Simulation summary

LDA predicts that MoO6Sr2W (space group #12) (remark: doubtful: it includes the strain energy of another functional's geometry) has a SrMoO3–SrWO3 mixing energy (Imma endmembers as reference) of -13.87 meV per atom.